DFT results

HSE06 hybrid DFT predicts that a thin (010)-oriented layer of SrRuSi2 (film thickness ~8 Å, plane indexed on the ordered lattice, Fe replacing the outermost Ru atoms) has a density of states within about 0.2 eV of the Fermi level of 0.255 states/eV per atom, a spin polarisation near the Fermi level of 14.19 % and a largest spin moment on one atom of 2.707 μB.

DFT-LDA predicts that the (001) surface plane of TaIrSi in Pnma, No. 62 (10.9 Å slab) has a density of states within about 0.2 eV of the Fermi level of 0.666 states/eV per atom.

DFT (PBEsol) gives the (010) surface of SrZnSn2 in P21/m (4.5 Å film) (remark: doubtful) a density of states within about 0.2 eV of the Fermi level of 0.705 states/eV per atom.

DFT (PBEsol) predicts that the (110) surface of AuAg4 in I4/mmm (6.1 Å film) (remark: doubtful) has a density of states within about 0.2 eV of the Fermi level of 0.337 states/eV per atom.

AM05 predicts that CoNiCu3 in R3m has a density of states within about 0.2 eV of the Fermi level of 0.824 states/eV per atom, a spin polarisation near the Fermi level of -41.28 % and a largest spin moment on one atom of 1.553 μB.

HISS predicts that the (001) surface plane of Zr2TaGe6 in C222, No. 21 (13.9 Å slab) has a density of states within about 0.2 eV of the Fermi level of 0.372 states/eV per atom.

r²SCAN+SOC gives the (11-20) surface plane of Ti2In2N in R-3m, No. 166 (10.9 Å slab) a density of states within about 0.2 eV of the Fermi level of 0.567 states/eV per atom.

r2SCAN meta-GGA gives AuCuIn in I4mm, No. 107 a density of states within about 0.2 eV of the Fermi level of 0.273 states/eV per atom and a mean Fermi velocity of 11.98 10⁵ m/s.

r2SCAN meta-GGA predicts that the (110) surface plane of LuFeNO in P4/mmm, No. 123 (4.6 Å slab) has a density of states within about 0.2 eV of the Fermi level of 0.278 states/eV per atom, a spin polarisation near the Fermi level of -99.99 % and a largest spin moment on one atom of 3.542 μB.

r²SCAN+SOC predicts that the (100) surface plane of WAlO4 in Cmmm, No. 65 (9.5 Å slab) has a density of states within about 0.2 eV of the Fermi level of 0.288 states/eV per atom.

HSE06 hybrid DFT predicts that the (010) surface plane of NiGeP3 in Cc, No. 9 (21.1 Å slab) has a density of states within about 0.2 eV of the Fermi level of 0.219 states/eV per atom.

HSE06 hybrid DFT predicts that the (101) surface plane of Sc5RhIn4 in P4/mmm, No. 123 (12.5 Å slab) has a density of states within about 0.2 eV of the Fermi level of 0.412 states/eV per atom and a largest spin moment on one atom of 0.519 μB.

HSE06 hybrid DFT gives the (100) surface of CaAuBi2 in I4/mmm (7.0 Å film) (remark: doubtful) a density of states within about 0.2 eV of the Fermi level of 0.383 states/eV per atom.

HSE06 hybrid DFT gives the (111) surface plane of Rh3Sn in Pm-3m, No. 221 (9.0 Å slab) a density of states within about 0.2 eV of the Fermi level of 0.483 states/eV per atom.

LDA+SOC predicts that the (001) surface plane of Cr2ZrS4 in C2/m, No. 12 (5.4 Å slab) has a density of states within about 0.2 eV of the Fermi level of 0.725 states/eV per atom, a largest spin moment on one atom of 1.404 μB and a largest orbital moment on one atom, in size of 0.005 μB.

r2SCAN meta-GGA gives the (001) surface plane of TiCuB in Cmcm, No. 63 (6.0 Å slab) a density of states within about 0.2 eV of the Fermi level of 0.638 states/eV per atom.

vdW-DF-cx gives the (100) surface plane of La3AuAg3 in Imm2, No. 44 (5.6 Å slab) a density of states within about 0.2 eV of the Fermi level of 0.861 states/eV per atom.

DFT (PBEsol) predicts that the (11-20) surface plane of ZrAgAl in P-6m2, No. 187 (9.0 Å slab) has a density of states within about 0.2 eV of the Fermi level of 0.920 states/eV per atom.

PBEsol+SOC predicts that the (001) surface plane of UMn4P2 in P4_2/mnm, No. 136 (7.1 Å slab) (remark: doubtful) has a density of states within about 0.2 eV of the Fermi level of 1.587 states/eV per atom, a largest spin moment on one atom of 2.421 μB and a largest orbital moment on one atom, in size of 0.615 μB.

HSE06 hybrid DFT gives the (001) surface plane of MnPt3Cu in Cmcm, No. 63 (7.7 Å slab) (remark: not the ground state) a density of states within about 0.2 eV of the Fermi level of 0.362 states/eV per atom, a spin polarisation near the Fermi level of -4.14 % and a largest spin moment on one atom of 4.531 μB.

r2SCAN meta-GGA gives the (10-11) surface of Ti2Ta in P6/mmm (4.5 Å film) (remark: doubtful: the cells may differ in a second way, such as a distortion that only some of them made, so their differences needn't come from the stated change) a density of states within about 0.2 eV of the Fermi level of 1.733 states/eV per atom.

r²SCAN+SOC predicts that Zr2InN in R-3m has a density of states within about 0.2 eV of the Fermi level of 0.432 states/eV per atom and a mean Fermi velocity of 3.958 10⁵ m/s.

BEEF-vdW predicts that the (110) surface plane of Zr2AuAg in P4mm, No. 99 (4.9 Å slab) has a density of states within about 0.2 eV of the Fermi level of 1.211 states/eV per atom.

r²SCAN+SOC predicts that the (110) surface plane of MgZrPdAg in F-43m, No. 216 (4.6 Å slab) has a density of states within about 0.2 eV of the Fermi level of 0.907 states/eV per atom.

r²SCAN+rVV10 gives the (0001) surface of ScPt3Ga3 in R-3 (11.7 Å film) a density of states within about 0.2 eV of the Fermi level of 0.265 states/eV per atom.

DFT (PBEsol) predicts that the (010) surface plane of Sr3InAlSi2 in Imm2, No. 44 (4.8 Å slab) has a density of states within about 0.2 eV of the Fermi level of 0.974 states/eV per atom.

DFT-LDA predicts that the (001) surface plane of RhPt2 in I4_1/amd, No. 141 (17.4 Å slab) has a density of states within about 0.2 eV of the Fermi level of 1.845 states/eV per atom.

HISS+SOC gives Pt2CuGa in I4/mmm, No. 139 a density of states within about 0.2 eV of the Fermi level of 0.194 states/eV per atom and a mean Fermi velocity of 12.30 10⁵ m/s.

DFT (PBEsol) gives a (11-20) film of Hf2ZnN (about 10 Å thick (on the ordered crystal's own axes)) a density of states within about 0.2 eV of the Fermi level of 0.497 states/eV per atom.

DFT (PBEsol) gives the (100) surface of HfFeGe in I4/mmm (7.5 Å film) a density of states within about 0.2 eV of the Fermi level of 0.694 states/eV per atom, a spin polarisation near the Fermi level of -17.82 % and a largest spin moment on one atom of 2.021 μB.

r2SCAN meta-GGA predicts that the (100) surface plane of SrAu2Sn2 in P4/nmm, No. 129 (7.0 Å slab) (remark: doubtful) has a density of states within about 0.2 eV of the Fermi level of 0.477 states/eV per atom.

WC gives LaNiSb in P6_3/mmc, No. 194 a density of states within about 0.2 eV of the Fermi level of 0.532 states/eV per atom.